Calculated properties

Ba$_{2}$CdSeO$_{6}$ (#225)
functional: BEEF-vdW
volume per atom: 14.3 Å3/atom

La$_{2}$As$_{4}$O$_{8}$BrCl (#139)
functional: DFT-HSE06
calculated minimum vertical band gap: 1.754 eV

KV2S2O (P4/mmm)
functional: DFT-PBEsol
bulk elastic modulus: 65 GPa

FePSe (P21/c), -1.5% uniaxial strain along [001]
functional: GAM
m$_{e}$*: 2.07 m_e

La$_{2}$Y$_{3}$ScO$_{9}$ (#156)
functional: M06-HF
calculated energy band gap: 11.76 eV

MnCu2B4 (Immm)
functional: SCAN+rVV10
calculated energy band gap: 0.00 eV

NiPtGe$_{2}$ (#11)
functional: DFT-r2SCAN
calculated energy band gap: 0.00 eV

BaSmGe$_{2}$ (#63)
functional: DFT-HSE06
density of states within about 0.2 eV of the Fermi energy: 0.326 states/eV per atom
spin polarization near E$_{F}$: 24.90 %
largest on-site spin moment: 5.825 μB

GePbC (#119)
functional: DFT-r2SCAN
volume per atom: 19.9 Å3/atom

MgY$_{2}$Te$_{4}$ (#166)
functional: r²SCAN+D3(BJ)
formation energy: -1.44 eV per atom

NaAg$_{3}$SnTe$_{4}$ (#215)
functional: DFT-HSE06
remark: doubtful: it includes the strain energy of another functional's geometry
formation energy: -0.24 eV per atom

TaNb3P8 (P1)
functional: WC
remark: doubtful: it includes the strain energy of another functional's geometry
formation energy: -0.79 eV per atom